We ran HSE06 on r²SCAN geometries on an O atom (bonded to 1 In, 1 Ga and 1 Zn; to 1 In, 1 Ga and 2 Zn without the defect; 2.73 Å from the defect) at an O vacancy (charge +2; the missing O was bonded to 2 In and 1 Ga; nearest metals In at 2.4 Å, In at 2.5 Å, Ga at 2.9 Å, Ga at 3.0 Å and Zn at 3.1 Å) in amorphous InGaZnO4 of low density (5.53 g/cm³) (remark: such values missed their lab check; a learned potential made the glass) and found that its C_Q (e²qQ/h) of ¹⁷O is 4.99 MHz.